{"formula": "zincblende magnesium sulfide", "xc": "r2SCAN+D4", "total energy with respect to the P3m1 structure [meV per atom]": 2.31}
{"formula": "SiSn", "sg": "P63mc", "xc": "GFN1-xTB (tight binding)", "total energy with respect to the P3m1 structure [meV per atom]": 68.42}